Calculated properties

α-CsCl [Pm-3m] by G₀W₀@r2SCAN → min. Eg^dir (G0W0, r2SCAN start) 8.40 eV, minimum direct gap minus fundamental gap from G0W0 on top of r2SCAN 0.00 eV [experiment: band gap = 8.3 eV (CsCl type, mostly low-temperature values)]